We ran r2SCAN meta-GGA on an O atom (bonded to 1 In and 2 Zn; to 2 In and 2 Zn without the defect; 3.81 Å from the defect) at an O vacancy holding one H (charge +1; as H on metal; the missing O was bonded to 2 In and 1 Zn; nearest metals Zn at 1.8 Å, In at 2.0 Å, In at 2.3 Å, In at 3.2 Å and Zn at 3.5 Å) in amorphous In-Zn-O with In:Zn = 1:2 (remark: not checked against measurements; a learned potential made the glass; without the cell's charged background, about 0.2 eV higher per unit of positive charge; with the core hole its sign may differ) and found that its initial-state O 1s binding-energy shift (relative to its element's mean in the defect-free film) is -0.09 eV and its initial-state O 1s binding-energy shift (relative to the same atom without the defect) is -0.20 eV.
When an O atom (bonded to 1 In and 2 Ga; 4.00 Å from the defect) at an O vacancy (charge 0; the missing O was bonded to 3 Ga; nearest metals Ga at 1.4 Å, Ga at 1.7 Å, Ga at 2.1 Å, Ga at 3.1 Å and Ga at 3.6 Å) in amorphous In-Ga oxide (In:Ga = 1:5) is calculated with r2SCAN meta-GGA (remark: not checked against measurements; a learned potential made the glass; with the core hole its sign may differ), the initial-state O 1s binding-energy shift (relative to its element's mean in the defect-free film) is -0.33 eV and the initial-state O 1s binding-energy shift (relative to the same atom without the defect) is 0.10 eV.
We ran r2SCAN meta-GGA on an O atom (bonded to 1 In and 2 Ga; 3.16 Å from the defect) at interstitial H (charge +1; as a hydroxyl; nearest metals In at 2.4 Å, Ga at 2.4 Å, Ga at 2.5 Å, In at 2.6 Å and In at 3.8 Å) in amorphous In-Ga oxide (In:Ga = 1:1) (remark: not checked against measurements; a learned potential made the glass; without the cell's charged background, about 0.2 eV higher per unit of positive charge; with the core hole its sign may differ) and found that its initial-state O 1s binding-energy shift (relative to its element's mean in the defect-free film) is 0.74 eV and its initial-state O 1s binding-energy shift (relative to the same atom without the defect) is 0.30 eV.
We ran r2SCAN meta-GGA on an O atom (bonded to 1 In and 2 Ga; 2.72 Å from the defect) at an O vacancy with one H 2.0 Å away (charge -1; as H on metal; the missing O was bonded to 1 In and 2 Ga; the metals nearest to the vacant site are In at 1.5 Å, Ga at 2.0 Å, Ga at 2.6 Å, Zn at 3.3 Å and Ga at 3.4 Å) in amorphous In-Ga-Zn oxide (In:Ga:Zn = 2:3:1) (remark: not checked against measurements; a learned potential made the glass; it may ionize in a larger cell; metals trap two of the electrons, and in HSE06 such forms are almost never as stable as charge +1; without the cell's charged background, about 0.2 eV higher per unit of positive charge; with the core hole its sign may differ) and found that its initial-state O 1s binding-energy shift (relative to its element's mean in the defect-free film) is 0.14 eV and its initial-state O 1s binding-energy shift (relative to the same atom without the defect) is 0.00 eV.
When an O atom (bonded to 2 In and 2 Zn; 3.53 Å from the defect) at an O vacancy holding two H (charge +2; as one H on metal and a hydroxyl; the missing O was bonded to 3 In; nearest metals In at 2.0 Å, In at 2.1 Å, In at 2.3 Å, Zn at 3.4 Å and In at 3.6 Å) in amorphous In-Zn-O with In:Zn = 5:1 is calculated with r2SCAN meta-GGA (remark: not checked against measurements; a learned potential made the glass; without the cell's charged background, about 0.2 eV higher per unit of positive charge; with the core hole its sign may differ), the initial-state O 1s binding-energy shift (relative to its element's mean in the defect-free film) is -0.02 eV and the initial-state O 1s binding-energy shift (relative to the same atom without the defect) is 0.02 eV.
When an O atom (bonded to 2 Ga and 1 Zn; 2.96 Å from the defect) at interstitial H (charge -1; as a hydroxyl; nearest metals Ga at 2.4 Å, Ga at 2.4 Å, Ga at 2.7 Å, Zn at 2.8 Å and Ga at 3.1 Å) in amorphous Ga-Zn-O with Ga:Zn = 2:1 is calculated with r2SCAN meta-GGA (remark: not checked against measurements; a learned potential made the glass; metals trap two of the electrons; includes a lasting rearrangement of the glass; without the cell's charged background, about 0.2 eV higher per unit of positive charge; with the core hole its sign may differ), the initial-state O 1s binding-energy shift (relative to its element's mean in the defect-free film) is 0.17 eV and the initial-state O 1s binding-energy shift (relative to the same atom without the defect) is 0.16 eV.
When an O atom (bonded to 2 In and 1 Ga; 3.79 Å from the defect) at interstitial H (charge -1; as H on metal; nearest metals Ga at 1.6 Å, In at 2.3 Å, In at 2.9 Å, In at 3.5 Å and In at 3.6 Å) in amorphous In-Ga-O with In:Ga = 2:1 is calculated with r2SCAN meta-GGA (remark: not checked against measurements; a learned potential made the glass; usually not the lowest form at this charge; includes a lasting rearrangement of the glass; without the cell's charged background, about 0.2 eV higher per unit of positive charge; with the core hole its sign may differ), the initial-state O 1s binding-energy shift (relative to its element's mean in the defect-free film) is 0.16 eV and the initial-state O 1s binding-energy shift (relative to the same atom without the defect) is 0.06 eV.
We ran r2SCAN meta-GGA on an O atom (bonded to 1 In and 2 Ga; 3.61 Å from the defect) (the higher in shift of 2 such) at an O vacancy with one H 2.7 Å away (charge -1; as H on metal; the missing O was bonded to 1 In and 2 Ga; the metals nearest to the vacant site are Ga at 0.8 Å, In at 2.3 Å, Ga at 2.8 Å, Ga at 3.2 Å and Ga at 3.5 Å) in amorphous In-Ga-O with In:Ga = 1:2 (remark: not checked against measurements; a learned potential made the glass; metals trap two of the electrons, and in HSE06 such forms are almost never as stable as charge +1; without the cell's charged background, about 0.2 eV higher per unit of positive charge; with the core hole its sign may differ) and found that its initial-state O 1s binding-energy shift (relative to its element's mean in the defect-free film) is 0.23 eV and its initial-state O 1s binding-energy shift (relative to the same atom without the defect) is -0.35 eV.
We ran r2SCAN meta-GGA on an O atom (bonded to 2 Ga and 1 Zn; 3.04 Å from the defect) at an O vacancy (charge +2; the missing O was bonded to 2 Ga and 1 Zn; nearest metals Ga at 2.0 Å, Ga at 2.4 Å, Zn at 2.7 Å, Ga at 3.5 Å and Ga at 3.7 Å) in amorphous Ga-Zn-O with Ga:Zn = 1:1 (remark: not checked against measurements; a learned potential made the glass; without the cell's charged background, about 0.2 eV higher per unit of positive charge; with the core hole its sign may differ) and found that its initial-state O 1s binding-energy shift (relative to its element's mean in the defect-free film) is 0.36 eV and its initial-state O 1s binding-energy shift (relative to the same atom without the defect) is 0.17 eV.
We ran r2SCAN meta-GGA on an O atom (bonded to 4 Zn; 2.60 Å from the defect) at interstitial H (charge -1; as a hydroxyl; nearest metals Zn at 2.4 Å, Zn at 2.4 Å, Zn at 2.5 Å, Zn at 2.6 Å and Zn at 2.6 Å) in amorphous In-Zn-O with In:Zn = 1:5 (remark: not checked against measurements; a learned potential made the glass; it may ionize in a larger cell; metals trap two of the electrons, and in HSE06 such forms are almost never as stable as charge +1; includes a lasting rearrangement of the glass; without the cell's charged background, about 0.2 eV higher per unit of positive charge; with the core hole its sign may differ) and found that its initial-state O 1s binding-energy shift (relative to its element's mean in the defect-free film) is 0.12 eV and its initial-state O 1s binding-energy shift (relative to the same atom without the defect) is 0.19 eV.
When an O atom (neighbours Zn at 1.93 Å (which has 4 O), Zn at 1.94 Å (4 O), Zn at 1.94 Å (4 O), In at 2.26 Å (6 O)) in amorphous In-Zn-O with In:Zn = 1:3 (quenched structure 5, no defects) is calculated with r2SCAN meta-GGA (remark: not checked against measurements; a learned potential made the glass), the initial-state O 1s binding-energy shift (relative to its element's mean in the defect-free film) is -0.26 eV.
We ran r2SCAN meta-GGA on an O atom (bonded to 2 In and 2 Ga; 2.61 Å from the defect) at an O vacancy holding one H (charge -1; as H on metal; the missing O was bonded to 2 In and 1 Ga; nearest metals Ga at 1.7 Å, In at 1.8 Å, In at 2.2 Å, Ga at 3.1 Å and Ga at 3.4 Å) in amorphous In-Ga-Zn oxide (In:Ga:Zn = 3:2:1) (remark: not checked against measurements; a learned potential made the glass; it may ionize in a larger cell; metals trap two of the electrons, and in HSE06 such forms are almost never as stable as charge +1; without the cell's charged background, about 0.2 eV higher per unit of positive charge; with the core hole its sign may differ) and found that its initial-state O 1s binding-energy shift (relative to its element's mean in the defect-free film) is 0.01 eV and its initial-state O 1s binding-energy shift (relative to the same atom without the defect) is -0.11 eV.
We ran r2SCAN meta-GGA on an O atom (bonded to 1 In, 1 Ga and 1 Zn; 3.54 Å from the defect) at interstitial H (charge -1; as H on metal; nearest metals Ga at 1.8 Å, In at 1.9 Å, Ga at 2.6 Å, In at 2.8 Å and Zn at 3.5 Å) in amorphous InGaZnO$_{4}$ generated with a cooling rate of 3 K/ps (remark: not checked against measurements; a learned potential made the glass; usually not the lowest form at this charge; includes a lasting rearrangement of the glass; without the cell's charged background, about 0.2 eV higher per unit of positive charge; with the core hole its sign may differ) and found that its initial-state O 1s binding-energy shift (relative to its element's mean in the defect-free film) is -0.06 eV and its initial-state O 1s binding-energy shift (relative to the same atom without the defect) is 0.13 eV.
When an O atom (bonded to 3 In; 2.68 Å from the defect) at an O vacancy holding one H (charge +1; as H on metal; the missing O was bonded to 3 In and 1 Ga; nearest metals Ga at 1.7 Å, In at 2.4 Å, In at 2.4 Å, In at 2.8 Å and Zn at 3.5 Å) in amorphous In-Ga-Zn-O (In:Ga:Zn = 5:1:6) is calculated with r2SCAN meta-GGA (remark: not checked against measurements; a learned potential made the glass; without the cell's charged background, about 0.2 eV higher per unit of positive charge; with the core hole its sign may differ), the initial-state O 1s binding-energy shift (relative to its element's mean in the defect-free film) is -0.39 eV and the initial-state O 1s binding-energy shift (relative to the same atom without the defect) is 0.23 eV.
We ran r2SCAN meta-GGA on an O atom (bonded to 3 Ga; 3.06 Å from the defect) at an O vacancy holding one H (charge -1; as H on metal; the missing O was bonded to 1 In and 3 Ga; nearest metals Ga at 1.8 Å, Ga at 2.0 Å, In at 2.5 Å, Ga at 2.5 Å and Ga at 3.1 Å) in amorphous In-Ga-Zn oxide (In:Ga:Zn = 1:4:1) (remark: not checked against measurements; a learned potential made the glass; metals trap two of the electrons, and in HSE06 such forms are almost never as stable as charge +1; without the cell's charged background, about 0.2 eV higher per unit of positive charge; with the core hole its sign may differ) and found that its initial-state O 1s binding-energy shift (relative to its element's mean in the defect-free film) is -0.80 eV and its initial-state O 1s binding-energy shift (relative to the same atom without the defect) is -0.43 eV.
We ran r2SCAN meta-GGA on an O atom (bonded to 1 Ga and 3 Zn; 2.93 Å from the defect) at an O vacancy (charge +2; the missing O was bonded to 2 Ga and 2 Zn; nearest metals Zn at 2.1 Å, Ga at 2.2 Å, Ga at 2.5 Å, Zn at 2.6 Å and Zn at 3.1 Å) in amorphous Ga-Zn-O with Ga:Zn = 1:2 (remark: not checked against measurements; a learned potential made the glass; includes a lasting rearrangement of the glass; without the cell's charged background, about 0.2 eV higher per unit of positive charge; with the core hole its sign may differ) and found that its initial-state O 1s binding-energy shift (relative to its element's mean in the defect-free film) is 0.01 eV and its initial-state O 1s binding-energy shift (relative to the same atom without the defect) is -0.10 eV.